formula; space group; system; functional; remark; result
CuGa5Te8; P-42m; -; r²SCAN; -; "lattice parameter a 5.943 Å; lattice constant c 12.05 Å"
V3Ta2TiC3; P3m1, No. 156; -; WC; -; near-Fermi-level density of states (DOS, window half-width ≈ 0.4 eV) 0.651 states/eV per atom
GeI2; R-3m; neutral I interstitial, 36-atom cell; rVV10; doubtful; "total magnetic moment per cell 0.108 μ_B; maximum site-projected spin moment 0.043 μ_B"
SnFeCu2S4; P-42m, No. 111; -; PBEsol; -; net magnetization 0.48 μ_B/atom
MoV3; -; thin film exposing the (100) face, film thickness ~9 Å, {100}-oriented with respect to the parent cubic axes; HISS; -; calculated Eg 0.00 eV
Pt3Sn4; C2/m; (001) surface, 16.2 Å film; HSE12s; -; work function φ 4.54 eV
Zr3Ca2O8; C2/m, No. 12; -; r²SCAN; -; formation energy per atom -3.62 eV/atom
In2SiS3; P-1, No. 2; freestanding sheet, 2L; MS0; -; electron affinity χ 2.81 eV
AgCuZnSiTe4; I-4; Ge substituting for Si, 1 in 4; MACE-MPA-0 (machine-learned potential); -; substitution energy -0.03 eV
VCaAs2O8(100); C2/m, No. 12; thickness t = 12.0 Å; HSEsol; -; work function φ 6.86 eV
PtNiCo2B4; Cm, No. 8; -; PBEsol; -; formation energy per atom -0.24 eV/atom
CrLaF6(001); Fm-3m, No. 225; thickness t = 4.2 Å; TASK; -; maximum site-projected spin moment 2.974 μ_B
Nb2Fe; I4/mcm; Mn substituting for Fe, 1 in 8; PBEsol; -; near-Fermi-level density of states (DOS, window half-width ≈ 0.4 eV) 1.199 states/eV per atom
Rh2MnTi(110); P4/mmm, No. 123; thickness t = 6.5 Å; PBEsol; doubtful; spin polarization around the Fermi energy 16.34 %
YNaP2S6; P-1, No. 2; neutral vacancy on the S sublattice (V_S) (site 1 of 6), supercell size: 40 atoms, reference: pure elements; r²SCAN; -; formation energy 1.60 eV
GaMnGe; P4/nmm, No. 129; As substituting for Ga (As_Ga), on 1 of 8 sublattice sites; PBEsol+SOC; -; "near-Fermi-level density of states (DOS, window half-width ≈ 0.4 eV) 0.614 states/eV per atom; total magnetic moment per cell 10.49 μ_B; maximum site-projected spin moment 1.617 μ_B; largest single-atom μ_orb (magnitude) 0.023 μ_B"